Computed values

monoclinic Bi2Ti4O11 (space group C2/m, #12) (+2% equibiaxial strain in (001)) was studied in r²SCAN, where its calculated VBM–CBM gap equals 2.5 eV. Experiment gives unstrained Bi2Ti4O11 (monoclinic, C2/c) an optical gap of 3.24 eV (powder, UV-Vis diffuse reflectance).
Within PBEsol, tetragonal Y2Ti2GeSi (space group P4mm, #99) is found to have a calculated VBM–CBM gap of 0.0 eV.
Within HSE06, triclinic Be2Zn3CdSeS3Te2 (space group P1, #1) is found to have a calculated VBM–CBM gap of 2.3 eV.
RbLiZnSe2 (space group I-4m2) was studied in DD-RSH-CAM, where its calculated VBM–CBM gap equals 3.7 eV.
tetragonal SnSi6C (space group P-42m, #111) (-2.4% equibiaxial strain in (001)) was studied in r²SCAN, where its calculated VBM–CBM gap equals 0.0 eV.
cubic YWF6 (space group Fm-3m, #225) was studied in r2SCAN+SOC, where its calculated VBM–CBM gap equals 0.0 eV.
Within HLE16, rhombohedral CaZrN2 (space group R-3m, #166) is found to have a calculated VBM–CBM gap of 1.0 eV.
monoclinic NaLa2RuO6 (space group C2/m, #12) was studied in HSEsol (remark: not the ground state), where its calculated VBM–CBM gap equals 2.3 eV.